Calculated properties

cadmium(II) oxide (space group I4/mcm) / r2SCAN / me*: 0.19 m0 [measured: CdO (Fm-3m): electron mass = 0.3 m_e]
GdHoCu2O2S2 (space group P4mm) / r2SCAN / me*: 0.37 m0
SrBeHf2N4 (space group Cmcm) / r2SCAN / me*: 0.36 m0
C17H16N4 (space group Pc) / r2SCAN+rVV10 / me*: 6.40 m0
NaCuCoF5 (space group P-1) / r2SCAN+U / me*: 14.00 m0
InTeF (space group P21/m) / r2SCAN+rVV10 / me*: 0.36 m0
K2AgVCl6 (space group I4/m) / r2SCAN+U+rVV10 / me*: 24.00 m0
Rb3Ac3ZrO8 (space group R-3m) / r2SCAN / me*: 0.58 m0
EuTiO3Br (space group C2/m) / r2SCAN / me*: 6.00 m0
InMoO4F (space group C2/m) / r2SCAN / me*: 3.30 m0
manganese tetrafluoride (space group I41md) / r2SCAN+U / me*: 4.90 m0
Tl2Fe(CO3)2 (space group C2/m) / r2SCAN+U+rVV10 / me*: 0.84 m0
KZnSb (space group P63/mmc) / r2SCAN+rVV10 / me*: 0.10 m0
Nd4V5Si4O22 (space group P-1) / r2SCAN+U / me*: 1.50 m0
La6OsCl10 (space group P-1) / r2SCAN+rVV10 / me*: 3.20 m0
NiFeCrO4 (space group P21) / r2SCAN+U / me*: 7.40 m0